Computed values

According to r2SCAN, pyrite-type GeN2 (+1.5% biaxial strain parallel to (001), zero out-of-plane strain) has an energy relative to the unstrained cell of 7.785 meV/atom and a mean in-plane stress, positive in tension of 9.315 GPa.
According to PBEsol+SOC, TaVIr2O8 (Immm) has a net magnetic moment of 0.1 μB per atom.
At the AM05 level, zinc-blende BeSe (F-43m) (-1.2% biaxial strain in the (111) plane) shows a volume of 17 Å³ per atom.
At the r2SCAN level, Ga2AlN2As (P3m1) (at 4 GPa) shows a lowest optical phonon at the zone centre (negative if imaginary) of 44.47 cm⁻¹.